Task: estimate the r2SCAN+rVV10 result for AgAlLa2Te5 in Cmc21.
Answer: single-axis rms displacement u_rms (Ag, 298 K) 0.208 Å, single-axis rms displacement u_rms (La, 298 K) 0.107 Å, single-axis rms displacement u_rms (Al, 298 K) 0.113 Å and single-axis rms displacement u_rms (Te, 298 K) 0.111 Å

Task: estimate the r²SCAN result for As3RbZn4 in P4/mmm.
Answer: single-axis rms displacement u_rms (Rb, 298 K) 0.158 Å, single-axis rms displacement u_rms (Zn, 298 K) 0.132 Å and single-axis rms displacement u_rms (As, 298 K) 0.117 Å

Q: What does r²SCAN give for AlCaHO5Si in P212121?
A: The single-axis rms displacement u_rms (Ca, 298 K) is 0.071 Å, the single-axis rms displacement u_rms (Al, 298 K) is 0.062 Å, the single-axis rms displacement u_rms (H, 298 K) is 0.122 Å, the single-axis rms displacement u_rms (Si, 298 K) is 0.056 Å and the single-axis rms displacement u_rms (O, 298 K) is 0.069 Å.

Q: What does r2SCAN+rVV10 give for γ-palladium dichloride?
A: The single-axis rms displacement u_rms (Pd, 298 K) is 0.113 Å and the single-axis rms displacement u_rms (Cl, 298 K) is 0.135 Å.